Computed values

[rev-vdW-DF2] pyrrole adsorbed on bare Mo(110), coverage 0.89 per nm², intact: shortest bond from adsorbate C to surface Mo = 2.20 Å